Calculated properties

Th5Rh2 [C2/c], (110) slab / DFT (r2SCAN) / work function: 3.0 eV
Bi2CdO2Se2 [P4_2/nmc] / r2SCAN+rVV10 / shear modulus: 29 GPa / Young's modulus: 77 GPa
ordered Mg0.5Zn0.5S [Pna2_1] / r2SCANh / static dielectric constant: 7
BaSr2Ga4 [Immm] / DFT (r2SCAN) / bulk modulus: 35 GPa